We ran r²SCAN on SrMg$_6$Cu$_6$ [Immm, no. 71] and found that its strontium 4d density of states at the Fermi energy per eV per strontium atom is 1.18 and its copper 3d density of states at the Fermi energy per eV per copper atom is 0.085.
When Sc3Zn4Sn2 [C2/m] is calculated with r²SCAN, the scandium 3d density of states at the Fermi energy per eV per scandium atom is 1.00, the zinc 3d density of states at the Fermi energy per eV per zinc atom is 0.011, the tin 5s density of states at the Fermi energy per eV per tin atom is 0.008 and the tin 5p density of states at the Fermi energy per eV per tin atom is 0.15.
When Sc$_3$ZrSi$_8$ [Pmm2, no. 25] is calculated with r²SCAN, the scandium 3d density of states at the Fermi energy per eV per scandium atom is 0.46, the zirconium 4d density of states at the Fermi energy per eV per zirconium atom is 0.41 and the silicon 3p density of states at the Fermi energy per eV per silicon atom is 0.19.
We ran r²SCAN on Zr$_{10}$Ga$_3$Bi$_3$ [P$\bar{6}$2m, no. 189] and found that its zirconium 4d density of states at the Fermi energy per eV per zirconium atom is 0.74, its gallium 4s density of states at the Fermi energy per eV per gallium atom is 0.006, its gallium 4p density of states at the Fermi energy per eV per gallium atom is 0.10, its bismuth 6s density of states at the Fermi energy per eV per bismuth atom is 0.005 and its bismuth 6p density of states at the Fermi energy per eV per bismuth atom is 0.074.
When Sc3SnTe2 [C2/m] is calculated with r2SCAN+rVV10, the scandium 3d density of states at the Fermi energy per eV per scandium atom is 0.64, the tin 5s density of states at the Fermi energy per eV per tin atom is 0.003, the tin 5p density of states at the Fermi energy per eV per tin atom is 0.089, the tellurium 5s density of states at the Fermi energy per eV per tellurium atom is 0.003 and the tellurium 5p density of states at the Fermi energy per eV per tellurium atom is 0.052.
When Ca$_6$Rh$_2$Ag [Immm, no. 71] is calculated with r²SCAN, the calcium 3d density of states at the Fermi energy per eV per calcium atom is 0.36, the rhodium 4d density of states at the Fermi energy per eV per rhodium atom is 0.31 and the silver 4d density of states at the Fermi energy per eV per silver atom is 0.027.
When Co8MnS8 [Fm-3m] is calculated with r²SCAN, the cobalt 3d density of states at the Fermi energy per eV per cobalt atom is 0.74, the manganese 3d density of states at the Fermi energy per eV per manganese atom is 0.46 and the sulfur 3p density of states at the Fermi energy per eV per sulfur atom is 0.19.
We ran r²SCAN on Sc6Rh5Ga [Immm] and found that its scandium 3d density of states at the Fermi energy per eV per scandium atom is 0.34, its rhodium 4d density of states at the Fermi energy per eV per rhodium atom is 0.34, its gallium 4s density of states at the Fermi energy per eV per gallium atom is 0.094 and its gallium 4p density of states at the Fermi energy per eV per gallium atom is 0.44.
We ran r²SCAN on La$_4$RhSb [C2/c, no. 15] and found that its lanthanum 5d density of states at the Fermi energy per eV per lanthanum atom is 0.74, its lanthanum 4f density of states at the Fermi energy per eV per lanthanum atom is 0.088, its rhodium 4d density of states at the Fermi energy per eV per rhodium atom is 0.21, its antimony 5s density of states at the Fermi energy per eV per antimony atom is 0.020 and its antimony 5p density of states at the Fermi energy per eV per antimony atom is 0.16.
When La$_2$NiPd$_4$As$_3$ [P$\bar{4}$m2, no. 115] is calculated with r²SCAN, the lanthanum 5d density of states at the Fermi energy per eV per lanthanum atom is 0.47, the lanthanum 4f density of states at the Fermi energy per eV per lanthanum atom is 0.083, the nickel 3d density of states at the Fermi energy per eV per nickel atom is 1.30, the palladium 4d density of states at the Fermi energy per eV per palladium atom is 0.33, the arsenic 4s density of states at the Fermi energy per eV per arsenic atom is 0.022 and the arsenic 4p density of states at the Fermi energy per eV per arsenic atom is 0.38.
When FeCu$_2$Al$_3$ [Cmmm, no. 65] is calculated with r²SCAN, the iron 3d density of states at the Fermi energy per eV per iron atom is 0.50, the copper 3d density of states at the Fermi energy per eV per copper atom is 0.060 and the aluminum 3p density of states at the Fermi energy per eV per aluminum atom is 0.17.
When Mg$_3$Mo$_2$Al$_{18}$ [Fd$\bar{3}$m, no. 227] is calculated with r²SCAN, the molybdenum 4d density of states at the Fermi energy per eV per molybdenum atom is 0.58 and the aluminum 3p density of states at the Fermi energy per eV per aluminum atom is 0.15.
We ran r²SCAN on Mg$_8$Ir [I4/mmm, no. 139] and found that its iridium 5d density of states at the Fermi energy per eV per iridium atom is 0.39.
We ran r²SCAN on Sr$_3$Pd$_2$Zn$_3$ [Cmcm, no. 63] and found that its strontium 4d density of states at the Fermi energy per eV per strontium atom is 0.64, its palladium 4d density of states at the Fermi energy per eV per palladium atom is 0.12 and its zinc 3d density of states at the Fermi energy per eV per zinc atom is 0.006.
When LaMg$_{11}$Pd [C2/m, no. 12] is calculated with r²SCAN, the lanthanum 5d density of states at the Fermi energy per eV per lanthanum atom is 1.58, the lanthanum 4f density of states at the Fermi energy per eV per lanthanum atom is 0.092 and the palladium 4d density of states at the Fermi energy per eV per palladium atom is 0.14.
We ran r²SCAN on Ti$_2$NiZn$_3$ [P6/mmm, no. 191] and found that its titanium 3d density of states at the Fermi energy per eV per titanium atom is 1.04, its nickel 3d density of states at the Fermi energy per eV per nickel atom is 0.53 and its zinc 3d density of states at the Fermi energy per eV per zinc atom is 0.015.
We ran r2SCAN+rVV10 on CaRh$_4$Bi$_{12}$ [Im$\bar{3}$, no. 204] and found that its calcium 3d density of states at the Fermi energy per eV per calcium atom is 0.16, its rhodium 4d density of states at the Fermi energy per eV per rhodium atom is 0.55, its bismuth 6s density of states at the Fermi energy per eV per bismuth atom is 0.063 and its bismuth 6p density of states at the Fermi energy per eV per bismuth atom is 0.27.
When Sr2PtGa2 [C2/m] is calculated with r²SCAN, the strontium 4d density of states at the Fermi energy per eV per strontium atom is 0.43, the platinum 5d density of states at the Fermi energy per eV per platinum atom is 0.27, the gallium 4s density of states at the Fermi energy per eV per gallium atom is 0.037 and the gallium 4p density of states at the Fermi energy per eV per gallium atom is 0.84.
We ran r²SCAN on TiFePt$_{14}$ [P4/mmm, no. 123] and found that its titanium 3d density of states at the Fermi energy per eV per titanium atom is 0.61, its iron 3d density of states at the Fermi energy per eV per iron atom is 0.41 and its platinum 5d density of states at the Fermi energy per eV per platinum atom is 0.98.
We ran r²SCAN on ordered Hf$_{0.5}$Zr$_{0.5}$Pt$_3$ [P6$_3$/mmc, no. 194] and found that its hafnium 5d density of states at the Fermi energy per eV per hafnium atom is 0.050, its zirconium 4d density of states at the Fermi energy per eV per zirconium atom is 0.072 and its platinum 5d density of states at the Fermi energy per eV per platinum atom is 0.064.
When MgNiPt$_2$ [P4/mmm, no. 123] is calculated with r²SCAN, the nickel 3d density of states at the Fermi energy per eV per nickel atom is 1.13 and the platinum 5d density of states at the Fermi energy per eV per platinum atom is 0.29.
We ran r²SCAN on Rb$_5$AuO [C2/c, no. 15] and found that its gold 5d density of states at the Fermi energy per eV per gold atom is 0.004 and its oxygen 2p density of states at the Fermi energy per eV per oxygen atom is 0.11.
We ran r²SCAN on YPd$_2$CuAl$_4$ [R$\bar{3}$m, no. 166] and found that its yttrium 4d density of states at the Fermi energy per eV per yttrium atom is 0.75, its palladium 4d density of states at the Fermi energy per eV per palladium atom is 0.15, its copper 3d density of states at the Fermi energy per eV per copper atom is 0.083 and its aluminum 3p density of states at the Fermi energy per eV per aluminum atom is 0.31.
We ran r²SCAN on HfIr$_6$Ga$_5$ [Immm, no. 71] and found that its hafnium 5d density of states at the Fermi energy per eV per hafnium atom is 0.23, its iridium 5d density of states at the Fermi energy per eV per iridium atom is 0.30, its gallium 4s density of states at the Fermi energy per eV per gallium atom is 0.035 and its gallium 4p density of states at the Fermi energy per eV per gallium atom is 0.11.
We ran r²SCAN on Pt$_2$Cu$_5$Ge [Pbam, no. 55] and found that its platinum 5d density of states at the Fermi energy per eV per platinum atom is 0.36, its copper 3d density of states at the Fermi energy per eV per copper atom is 0.13, its germanium 4s density of states at the Fermi energy per eV per germanium atom is 0.093 and its germanium 4p density of states at the Fermi energy per eV per germanium atom is 0.50.
We ran r²SCAN on Sc$_3$IrGa$_5$ [Amm2, no. 38] and found that its scandium 3d density of states at the Fermi energy per eV per scandium atom is 0.52, its iridium 5d density of states at the Fermi energy per eV per iridium atom is 0.35, its gallium 4s density of states at the Fermi energy per eV per gallium atom is 0.017 and its gallium 4p density of states at the Fermi energy per eV per gallium atom is 0.16.
When HoRhGe$_2$ [Immm, no. 71] is calculated with r²SCAN, the holmium 5d density of states at the Fermi energy per eV per holmium atom is 0.31, the rhodium 4d density of states at the Fermi energy per eV per rhodium atom is 0.25, the germanium 4s density of states at the Fermi energy per eV per germanium atom is 0.021 and the germanium 4p density of states at the Fermi energy per eV per germanium atom is 0.16.
When Pd12Sn3As [P4/mmm] is calculated with r²SCAN, the palladium 4d density of states at the Fermi energy per eV per palladium atom is 0.17, the tin 5s density of states at the Fermi energy per eV per tin atom is 0.015, the tin 5p density of states at the Fermi energy per eV per tin atom is 0.14, the arsenic 4s density of states at the Fermi energy per eV per arsenic atom is 0.040 and the arsenic 4p density of states at the Fermi energy per eV per arsenic atom is 0.66.
When YbPdTl [P$\bar{6}$2m, no. 189] is calculated with r²SCAN, the ytterbium 5d density of states at the Fermi energy per eV per ytterbium atom is 0.45, the ytterbium 4f density of states at the Fermi energy per eV per ytterbium atom is 0.99, the palladium 4d density of states at the Fermi energy per eV per palladium atom is 0.19, the thallium 6s density of states at the Fermi energy per eV per thallium atom is 0.037 and the thallium 6p density of states at the Fermi energy per eV per thallium atom is 0.67.
When IrZn$_2$ [I4/mmm, no. 139] is calculated with r²SCAN, the iridium 5d density of states at the Fermi energy per eV per iridium atom is 0.27 and the zinc 3d density of states at the Fermi energy per eV per zinc atom is 0.011.
When Y8Si5As [I-4] is calculated with r²SCAN, the yttrium 4d density of states at the Fermi energy per eV per yttrium atom is 1.18, the silicon 3p density of states at the Fermi energy per eV per silicon atom is 0.093, the arsenic 4s density of states at the Fermi energy per eV per arsenic atom is 0.010 and the arsenic 4p density of states at the Fermi energy per eV per arsenic atom is 0.067.
When V$_8$C$_7$ [P4$_3$32, no. 212] is calculated with r²SCAN, the vanadium 3d density of states at the Fermi energy per eV per vanadium atom is 0.88 and the carbon 2p density of states at the Fermi energy per eV per carbon atom is 0.074.